Simulation summary

Within hybrid DFT (HSE06), Cu$_3$PtY$_4$ (No. 25) is found to have a compression modulus of 73 GPa. GaAl$_3$Na$_4$P$_4$H$_4$ (No. 8) was studied in PET-MAD-S 1.6+D3(BJ) (machine-learned potential), where its compression modulus equals 44 GPa.